- triclinic CdAu2SnS4 (P-1): HSEsol magnetic moment per atom 0.00 μB/atom